Simulation summary

Within a mean-field microkinetic model on optB88-vdW//rev-vdW-DF2 (worse than guessing on published processes), thermal ALD of TiSi2 on Si/Ti-terminated C54-TiSi2(131) (axes a < b < c) from Ti(N(CH3)2)2Cl2, then SiH2I2 (doses: 10 Pa for 2 s then 100 Pa for 10 s, with 5 s purges) (remark: this model missed its lab check; growth from the precursor alone may be false; the model has no sink for the precursor's carbon, so any that stays limits growth; some by-products' volatility is assumed; saturation is unsure, as dense layers rebuild the surface; self-limited growth, with solid SiC favoured) is found to have a net Si gain per ALD cycle at a substrate temperature of 400 °C of 0.95 atoms/nm² and a net Ti gain per ALD cycle at a substrate temperature of 400 °C of 0.48 atoms/nm².

Within a mean-field microkinetic model on optB88-vdW//rev-vdW-DF2 (worse than guessing on published processes), thermal ALD of Ti5Si3 on Si/Ti-terminated Ti5Si3(0001) from Ti(N(CH3)2)2Cl2, then Si2Cl6, then H2 (doses: 10 Pa for 2 s then 100 Pa for 10 s then 100 Pa for 10 s, with 5 s purges) (remark: this model missed its lab check; growth from the precursor alone may be false; the model has no sink for the precursor's carbon, so any that stays limits growth; some by-products' volatility is assumed; etching, with solid C favoured; that may be false, as this functional puts deposition too far uphill; the amount may depend on the film's assumed reach; the precursor alone deposits more if its residues can form a compound) is found to have a net Si gain per ALD cycle at a substrate temperature of 400 °C of -5.6 atoms/nm² and a net Ti gain per ALD cycle at a substrate temperature of 400 °C of -9.4 atoms/nm².